{"formula": "AlY₄LiSi₂", "sg": "C2/m", "xc": "r²SCAN", "cell volume per atom [A^3/atom]": 23.9}